A random distribution of interstitial boron in ruthenium (Ru) [P6₃/mmc] (12.0 defects per 100 lattice sites) was studied in r2SCAN on PBEsol geometries, where its rough share of the projected density of states at the Fermi level (on Ru) equals 99 % and its rough share of the projected density of states at the Fermi level (on B) equals 1 %.
an interstitial N2 molecule in amorphous In-Ga-Zn oxide (In:Ga:Zn = 1:4:1) (Fermi level at the conduction band minimum, against N2 gas) was studied in HSE06 (relaxed in HSE06) (remark: a learned potential made the glass; not checked against measurements; without dispersion), where its standard deviation over sites beside voids of the formation energy (charge 0) equals 0.48 eV.
Within HSE06 (partly with r2SCAN force constants) + T-matrix, magnesium at the beryllium position in wurtzite beryllium oxide [P6₃mc] (q = -2) (remark: not checked against measurements; the defect's scattering is probably a little low; a weak resonance can come from the cell's size) is found to have a resonant phonon-scattering frequency of 3.5 THz.
An In atom (neighbours O at 2.04, 2.09, 2.12 and 2.20 Å; nearest metal Ga at 3.26 Å; 2.16 Å from the defect) with the most spin in its sphere at an O vacancy (charge +1; the missing O was bonded to 2 In and 2 Zn; nearest metals Zn at 1.9 Å, In at 2.2 Å, In at 2.3 Å, Zn at 2.5 Å and Zn at 3.2 Å) in a-InGaZnO₄ model prepared by cooling at 270 K/ps was studied in LAK on r2SCAN geometries (remark: a learned potential made the glass; this form is never the stable one in HSE06), where its net s spin on the atom (in its PAW sphere) equals 0.050 electrons, its net p spin on the atom (in its PAW sphere) equals 0.029 electrons and its net d spin on the atom (in its PAW sphere) equals 0.006 electrons.
Within ωB97M-V/SMD//B3LYP-D4 with 12 explicit outer waters, the aqueous equilibrium [MoO2F2(H2O)2] + HF ⇌ [MoOF3(OH)(H2O)] + H2O (remark: not checked against measurements, and ωB97M-V/SMD's mean absolute error on binding constants is 1.8 log units; a species often fell apart among outer waters) is found to have a log10 of the equilibrium constant at 25 °C of -8.0 and a standard Gibbs energy of reaction at 25 °C of 45.8 kJ/mol.
Within PBEsol, the band of the bend of SiH bonded to three C (8 modes per cell) at the reacting site before the step Si-H* + SiMe3(NMe2) → Si-SiMe3* + HNMe2 on 4H-SiC(0001), with one H on each top Si atom (1.0 nm² cell) is found to have a harmonic wavenumber (intensity-weighted mean) of 736 cm-1.
Within rev-vdW-DF2, atomic O on the Rh(111) surface (1.8 O atoms/nm², most stable site) is found to have a largest displacement of a host atom of 0.09 Å and a strain energy of the host lattice of 0.16 eV.
Within r2SCAN-D4//ωB97X-D3(BJ), gaseous MoO2Cl2(OH2) (name: aquadichlorodioxomolybdenum) (remark: not checked against measurements) is found to have a vertical ionization energy of 10.93 eV, an adiabatic ionization energy of 10.29 eV, a vertical electron affinity of 1.02 eV, an adiabatic electron affinity (the anion is in loosely held pieces) of 2.50 eV and an anion vertical detachment energy (the anion is in loosely held pieces) of 3.17 eV.
Within ωB97M-V/SMD//B3LYP-D4, the aqueous cleavage of the Ge-O bond of Ge(OH)3-OGe(OH)3 (a cluster model of GeO2) by HBr (3 further explicit waters, etchant at 1 mol/L, its parts already together, associative path) (remark: this method missed its lab check) is found to have an electronic energy of the product complex relative to the separated reactants of -56.0 kJ/mol.
Within HISS, V_Si near the fully strained Si₀.₇₅Ge₀.₂₅/Si(001) heterointerface (3.4 Å inside the Si₀.₇₅Ge₀.₂₅ layer from interface no. 1, 4-fold Si coordination) (remark: one site in one model; one charge is only metastable; the same calculation in HSE06 missed its lab check) is found to have a transition level above valence band of Si0.75Ge0.25 (+2/+1) of -0.17 eV.
Within r2SCAN+rVV10, the reaction O-H* + (O)2AlEt* → (O)3Al* + C2H6 (later ligand exchange; following O-H* + AlEt3 → O-AlEt2* + C2H6 and then O-H* + O-AlEt2* → (O)2AlEt* + C2H6; the grafted Al is bonded to two O of the surface) on amorphous SiO₂ with 4.1×10¹⁴ OH/cm² (A = 1.45 nm² per surface cell) (remark: not checked against measurements; may be largely strain; one patch of a glass that a learned potential made) is found to have a reaction energy (to the separated products) of 0.84 eV.
Within HSE06 + Boltzmann transport with a constant relaxation time, Heusler Ga₂IrLi (after r2SCAN structural relaxation) (remark: the same calculation in r2SCAN missed its lab check on Hall coefficients for a constant mean free path) is found to have an ordinary weak-field Hall coefficient at 295 K (negative if electron-like) of 1.05 ×10⁻¹⁰ m³/C.
Within r2SCAN-D4//PBE0-D3(BJ), the gas-phase reaction AlEt3 → AlHEt2 + C2H4 (remark: not checked against measurements) is found to have a reaction enthalpy at 298 K of 126.9 kJ/mol.
Within HSE06 on r2SCAN geometries, an O atom (bonded to 4 In; 3.89 Å from the defect) at an O vacancy (charge +2; the missing O was bonded to 3 In; nearest metals In at 2.3 Å, In at 2.4 Å, In at 2.5 Å, In at 2.8 Å and Ga at 3.7 Å) in amorphous In-Ga mixed oxide with a molar In-to-Ga ratio of 3:1 (remark: such values missed their lab check; a learned potential made the glass; the sign means little, as η is near 1) is found to have a quadrupole coupling C_Q of ¹⁷O of -2.14 MHz.
Within r2SCAN+rVV10//rev-vdW-DF2, solid SiH3I (molecular crystal, space group P21/c, 4 formula units per primitive cell) (remark: the same calculation in rev-vdW-DF2 missed its lab check on differences between like compounds; melting and decomposition are ignored) is found to have a log10 of the vapor pressure in Pa (-100 °C) of 0.7, a log10 of the vapor pressure in Pa (-50 °C) of 3.5, a log10 of the vapor pressure in Pa (0 °C) of 5.2, a log10 of the vapor pressure in Pa (25 °C) of 5.8 and a sublimation temperature at a vapor pressure of 1 Torr of 196 K.
Within harmonic transition-state theory on rev-vdW-DF2, the reaction Mo((CH3)3CN)2(N(CH3)2)2* → Mo((CH3)3CN)(N(CH3)2)2* + (CH3)3CN* on Mo(321) (remark: this method missed its lab check on barriers; no saddle was found on the path) is found to have a log10 of the forward rate constant in s⁻¹ (200 °C) of 10.6, a log10 of the forward rate constant in s⁻¹ (300 °C) of 11.0, a log10 of the forward rate constant in s⁻¹ (400 °C) of 11.2, a log10 of the backward rate constant in s⁻¹ (300 °C, per site at unit coverages) of -8.9 and a log10 of the reaction probability per collision from the gas (300 °C) of 0.0.